DFT results

r²SCAN predicts that tetragonal La2Zn4Al3Si (lanthanum zinc aluminum silicide) (space group P-4m2) has a mean Bader charge (La) of 1.41 e, a mean Bader charge (Zn) of -1.03 e, a mean Bader charge (Al) of 0.68 e and a mean Bader charge (Si) of -0.73 e. r²SCAN predicts that Hf4MoPd (space group P4/mmm) has an absorption of a small sphere in water (400 to 700 nm) of 13 μm²/μm³ and an absorption of a small sphere in water (700 to 1350 nm) of 5.4 μm²/μm³. r²SCAN predicts that monoclinic FeIrAs4 (iron iridium arsenide) (space group P2/m) has a largest spin moment within a sphere of 0.93 μB. r²SCAN predicts that rhombohedral Hf6ON (space group R-3) has an elastic constant (C15) of -0.2 GPa. r²SCAN gives tetragonal BaRh4Si4 (barium rhodium silicide) (space group I4/m) a nearest neighbours (Rh–Si) of 2.32 Å and a nearest neighbours (Ba–Si) of 3.49 Å. r²SCAN+rVV10 gives rhombohedral KTbTeSe (space group R3m) a hole mass (in the ab plane) of 0.43 m_e and a hole mass (along c) of 3.0 m_e. r²SCAN+rVV10 predicts that monoclinic C4H2O4N2 (space group P2_1/c) has a hole mass (at 2° from the normal to the bc plane) of 2.9 m_e, a hole mass (along b) of 5.6 m_e and a hole mass (at 2° from c) of 8.6 m_e. r²SCAN+rVV10 gives triclinic C10H14N2O3 (space group P-1) an electrons per atom (filled shells, N 2p) of 2.6 and a band centre from the valence band top (filled shells, N 2p) of -7.60 eV. r²SCAN gives monoclinic Ca4YbO(BO3)3 (space group Cm) an electron density of states mass of 14 m_e, an effective density of conduction states at 300 K of 1.3e+21 per cm³, a distance to the next conduction band of its spin of 3.82 eV, a distance to the conduction bottom of the other spin of 3.88 eV, a hole mass of 5.9 m_e and a hole density of states mass of 7.0 m_e. r²SCAN predicts that La2Mg2Zn15 (space group R-3m) has a bulk modulus of 80 GPa. r²SCAN gives RuPt5 (space group P4/mmm) a unscreened plasma energy of free electrons of 6.69 eV, a least unscreened plasma energy over polarisations of 5.72 eV, a plasmonic quality −ε1/ε2 at 633 nm of 1.0, a sunlight absorbed by an opaque piece of 19 %, a daylight through a 10 nm film of 15 % and a width of hyperbolic range of 0.00 eV. r²SCAN predicts that monoclinic Y2NiGa intermetallic (space group P2_1/m) has an elastic constant (C11) of 112 GPa, an elastic constant (C12) of 59.8 GPa, an elastic constant (C13) of 52.0 GPa, an elastic constant (C22) of 109 GPa, an elastic constant (C23) of 69.9 GPa and an elastic constant (C33) of 74.5 GPa. r²SCAN predicts that monoclinic Na2MnNpSe4 (sodium manganese neptunium selenide) (space group P2/m) has a field gradient Vzz (Mn) of -0.70 ×10²¹ V/m², a field gradient's asymmetry (Mn) of 0.85, a quadrupole coupling size (Mn) of 5.61 MHz and a highest NQR line (Mn) of 1.52 MHz. r²SCAN+rVV10 predicts that triclinic C10H12INO6S (space group P1) has a distance to the next valence band of 0.01 eV. r²SCAN predicts that tetragonal TiMn2B2 (titanium manganese boride) (space group I4/mmm) has an absorption of a small sphere in water (400 to 700 nm) of 10 μm²/μm³ and an absorption of a small sphere in water (700 to 1350 nm) of 3.7 μm²/μm³. r²SCAN+rVV10 predicts that trigonal Y3Bi2S (yttrium bismuth sulfide) (space group P-3m1) has a plasma frequency of 3.12 eV, a rms Fermi velocity of 5.79 ×10⁵ m/s, a resistivity times mean free path of 29.9 ×10⁻¹⁶ Ω m², a lowest plasma frequency of 2.24 eV, a highest plasma frequency of 3.48 eV and a resistivity times mean free path along best axis of 24.4 ×10⁻¹⁶ Ω m².